Calculated properties

| Crystal | System | Method | Remark | Result |
|---|---|---|---|---|
| SiO2(101) (α-cristobalite, 4.9 single silanols/nm²) | band of the O-H stretch of OH bonded to Hf (one mode per cell) at the reacting site after the step Hf-O-H* + Hf(NMe2)4 → Hf-O-Hf(NMe2)3* + HNMe2 (earlier: HfCl4 binds at O-H and loses Cl as HCl, then H2O replaces the grafted group's Cl with OH, releasing HCl (three times)), 1.6 nm² supercell | r²SCAN+rVV10 | not checked against measurements; the product may have lower forms | absolute IR intensity A per cell (E-field perpendicular to the surface) 15 km/mol |
| amorphous InGaZnO4 with 6.9 OH per nm² | band of the bend of OH bonded to Ga and In (the higher in wavenumber of 2 such; one mode per cell) at the reacting site after the step O-MoO2Cl* + H2O → O-MoO2(OH)* + HCl (earlier: MoO2Cl2 binds at O-H and loses Cl as HCl), 1.2 nm² cell | PBEsol | not checked against measurements; one small patch, and a learned potential made the glass; the product may have lower forms | absolute IR intensity A per cell (E-field perpendicular to the surface) 1.9 km/mol |
| β-Si3N4(0001) with 6.0 NH2 and 6.0 NH per nm² | band of the symmetric N-H stretch of weakly hydrogen-bonded NH2 bonded to Hf and Si (2 modes per cell) at the reacting site after the step N-H* + N-Hf(NH2)3* → (N)2Hf(NH2)2* + NH3 (earlier: HfCl4 binds at N-H and loses Cl as HCl, then NH3 replaces the grafted group's Cl with NH2, releasing HCl (three times)), 1.5 nm² cell | r²SCAN+rVV10 | not checked against measurements; the product may have lower forms | absolute IR intensity A per cell (E-field perpendicular to the surface) 2.3 km/mol |
| Si(100)-2×1 saturated with one NH2 and one H per dimer (NH2 groups aligned on one side of the row) | band of the rock of NH2 bonded to Si (2 modes per cell) at the reacting site before the step N-H* + Hf(NEtMe)4 → N-Hf(NEtMe)3* + HNEtMe, 1.2 nm² supercell | rev-vdW-DF2 | not checked against measurements | absolute IR intensity A per cell (E-field perpendicular to the surface) 0.2 km/mol |
| hydroxylated monoclinic ZrO2(-111) (bridging OH density 4.5 nm⁻²) | band of the O-H stretch of OH bonded to Hf and two Zr (one mode per cell) at the reacting site after the step O-HfCl3* + H2O → O-HfCl2(OH)* + HCl (earlier: HfCl4 binds at O-H and loses Cl as HCl), 1.3 nm² supercell | rev-vdW-DF2 | not checked against measurements; the product may have lower forms | absolute IR intensity A per cell (E-field perpendicular to the surface) 7.8 km/mol |
| O/Mo(110) (2×1), 0.5 ML in threefold hollow sites | band of the rock of CH3 bonded to Si (mixed with the antisymmetric Si-C stretch of CH3 bonded to Si; the 2nd highest in wavenumber of 3 such; 2 modes per cell) at the reacting site after the step SiMe3(NMe2) → SiMe3* + NMe2*, 1.1 nm² supercell | r²SCAN+rVV10 | not checked against measurements; the product may have lower forms | absolute IR intensity A per cell (E-field perpendicular to the surface) 11 km/mol |
| clean Cu(111) | band of the rock of CH3 bonded to Si (mixed with the antisymmetric Si-C stretch of CH3 bonded to Si; the 2nd highest in wavenumber of 3 such; 2 modes per cell) at the reacting site after the step SiMe3(NMe2) → SiMe3* + NMe2*, 0.9 nm² supercell | PBEsol | not checked against measurements; the product may have lower forms | absolute IR intensity A per cell (E-field perpendicular to the surface) 0.1 km/mol |
| bare Ir(111) | band of the umbrella of CH3 bonded to C (one mode per cell) at the reacting site before the step Et* + H* → C2H6 (earlier: C2H6 dissociates at a bond to H), 1.0 nm² cell | r²SCAN+rVV10 | not checked against measurements | absolute IR intensity A per cell (E-field perpendicular to the surface) 0.2 km/mol |
| HfO2(-111) (monoclinic, hydroxylated, terminal OH 2.3/nm², bridging OH 2.3/nm²) | band of the symmetric C-H stretch of CH2 bonded to two C (mixed with the symmetric C-H stretch of CH3 bonded to C; one mode per cell) at the reacting site after the step O-H* + Si(nPr)Cl3 → O-Si(nPr)Cl2* + HCl, 1.3 nm² supercell | PBEsol | not checked against measurements; the product may have lower forms; rough, from few k-points | IR intensity per cell summed over both in-plane directions 25 km/mol |
| clean Ru(0001) | band of the bend of CH bonded to two C and Co (mixed with the skeletal bend at CH bonded to two C and Co; the 6th highest in wavenumber of 6 such; 5 modes per cell) at the reacting site after the step CoCp(CO)2 → Co(C5H5)(CO)* + CO*, 1.0 nm² supercell | r²SCAN+rVV10 | not checked against measurements; the product may have lower forms | absolute IR intensity A per cell (E-field perpendicular to the surface) 34 km/mol |
| bare Rh(111) | band of the in-plane vibration of H bonded to three Rh (the lower in wavenumber of 2 such; one mode per cell) at the reacting site before the step Br* + H* → HBr (earlier: HBr dissociates at a bond to H), 1.0 nm² cell | rev-vdW-DF2 | not checked against measurements | absolute IR intensity A per cell (E-field perpendicular to the surface) 0.0 km/mol |
| GaAs(110), with one OH on each top Ga and one H on each top As | band of the torsion of OH bonded to Ga (one mode per cell) at the reacting site after the step O-H* + SiMe3(NMe2) → O-SiMe3* + HNMe2, 1.4 nm² cell | PBEsol | not checked against measurements; the product may have lower forms; rough, from few k-points | IR intensity per cell summed over both in-plane directions 120 km/mol |
| clean W(110) | band of the symmetric C-H stretch of CH3 bonded to C (2 modes per cell) at the reacting site after the step Ru(dmbd)(CO)3 → Ru(dmbd)(CO)2* + CO* (dmbd = 2,3-dimethylbutadiene), 1.1 nm² supercell | PBEsol | not checked against measurements; the product may have lower forms | absolute IR intensity A per cell (E-field perpendicular to the surface) 1.8 km/mol |
| NH2/H-terminated GaN(10-10) (one NH2 on each surface Ga, one H on each surface N) | band of the antisymmetric N-H stretch of weakly hydrogen-bonded NH2 bonded to Ga (2 modes per cell) at the reacting site before the step N-H* + SiMe3(NMe2) → N-SiMe3* + HNMe2, 1.0 nm² supercell | PBEsol | not checked against measurements; rough, from few k-points | IR intensity per cell summed over both in-plane directions 52 km/mol |
| clean (2 × 1) Ge(001) surface | band of the symmetric B-H stretch of BH2 bonded to two Ge (one mode per cell) at the reacting site after the step BH3(g) → BH2* + H* (at the two atoms of one dimer (bare Ge and bare Ge)), 2.6 nm² supercell | r²SCAN+rVV10 | not checked against measurements; other bonds also changed, which the equation doesn't show; the product may have lower forms | absolute IR intensity A per cell (E-field perpendicular to the surface) 17 km/mol |